First-principles data

We ran SCAN+rVV10 on ordered Sc₀.₆Ga₀.₄N (I4̄m2) (-2.4% biaxial strain in the (001) plane) and found that its directionally averaged hole effective mass (harmonic mean) is 0.942 m_e.
When TaY₃O₇ (Cmcm) (-2% biaxial strain in the (010) plane) is calculated with PBEsol, the directionally averaged hole effective mass (harmonic mean) is 1.768 m_e, the strain energy is 11.44 meV atom⁻¹ and the direction-averaged in-plane stress σ_ip (positive for tension) is -6.967 GPa.